Computed values

AM05 gives Pd (Fm-3m) a local spin moment on Pd of 0.00 μB.